Computed values

r²SCAN+rVV10 run on ScF3(100) [Pm-3m] on top of CoO(100) [Fm-3m] finished: work of separation W_sep = 0.34 J/m2, shortest distance across the interface = 2.06 Å, interface dipole Δ = 0.32 eV
HSE06 + spin-orbit coupling run on junction between In0.375Al0.0625Ga0.5625As and GaAs, (001) orientation, at the in-plane lattice constant of GaAs finished: barrier height for electrons going from In0.375Al0.0625Ga0.5625As to GaAs = 0.250 eV, barrier height for holes going from In0.375Al0.0625Ga0.5625As to GaAs = 0.125 eV, calculated band gap E_g of In0.375Al0.0625Ga0.5625As = 0.930 eV, calculated band gap E_g of GaAs = 1.304 eV
r²SCAN+rVV10 with HSE06 band edges run on Cu(001) deposited on tetragonal zirconia-structured ZrO2(001) finished: φ_Bn = 1.12 eV [experiment: Cu on ZrO2: Schottky barrier for electrons 3.25 eV (ALD film on (100) Si, internal photoemission)]
r²SCAN+rVV10 with HSE06 band edges run on Pt(111) deposited on MoO3(100) finished: φ_Bn = 0.41 eV
DFT (r2SCAN) run on TiN–Ge(100) interface finished: specific interface energy γ_i = 1.83 J/m2
DFT (r2SCAN) run on MoB–Si(110) interface finished: specific interface energy γ_i = 1.31 J/m2
r²SCAN with HSE06 band edges run on Pt5Ga3–GaN(0001) interface (remark: this method failed its lab check) finished: φ_Bn = 1.29 eV, φ_Bp = 1.86 eV
r²SCAN with HSE06 band edges run on HfRh–diamond(100) interface (remark: this method failed its lab check) finished: φ_Bn = 4.04 eV, φ_Bp = 1.26 eV